[hybrid DFT (HSE06)] Zr5AgIn4 (P4/mmm), (101) surface, 9.2 Å film: work function = 3.66 eV